According to LAK + defect scattering theory, substitutional Al on the Si site (Al$_{\mathrm{Si}}$) in Mo$_{3}$Si [Pm-3n] (remark: not checked against measurements) has a residual resistivity per atomic percent in the dilute limit of 0.532 μΩ cm per at.%.
According to r²SCAN + defect scattering theory, substitutional vanadium on the Ru site in RuAl [Pm-3m] (remark: not checked against measurements) has a residual resistivity per atomic percent in the dilute limit of 5.72 μΩ cm per at.%.
According to PBEsol + defect scattering theory, chlorine displaced off-center from the titanium lattice site in TiSi$_{2}$ [Fddd] (a < b < c axis setting) (remark: not checked against measurements) has an isotropic average of the dilute-limit defect resistivity per at.% of 30.3 μΩ cm per at.%.
At the r²SCAN + defect scattering theory level, substitutional Mg on the Si site (Mg$_{\mathrm{Si}}$) in MoSi$_{2}$ [I4/mmm] (remark: not checked against measurements; only the initial slope, as a whole at.% may add far less; may not be converged with the cell's size) shows an isotropic average of the dilute-limit defect resistivity per at.% of 58.2 μΩ cm per at.%, an a-axis residual resistivity per atomic percent in the dilute limit of 59.0 μΩ cm per at.% and a dilute-limit defect resistivity per at.% for current along c of 56.4 μΩ cm per at.%.